First-principles data

With r²SCAN, we obtain for Ba3Nb5O15 (111) (#127) a surface energy of 1.06 J/m². Calculations on the (1-10) surface of Gd8MnAl7O24 (P-1) with r²SCAN yield a surface energy of 1.54 J/m². With r²SCAN, we obtain for ScNiGe (201) (#62) (without spin polarization) a surface energy of 1.65 J/m². Calculations on the (001) surface of Ti6ON2 (P42/mnm) with r²SCAN yield a surface energy of 2.55 J/m². With r²SCAN, we obtain for Ni7Ge4 (112) (#44) (without spin polarization) a surface energy of 1.41 J/m². With PBEsol, we obtain for W3Re (221) (#225) a surface energy of 3.69 J/m². With r²SCAN, we obtain for Ta2Nb3B6 (101) (#65) a surface energy of 3.08 J/m². Calculations on the (102) surface of CuZn2AlS4 (I-42m) with r²SCAN yield a surface energy of 0.64 J/m².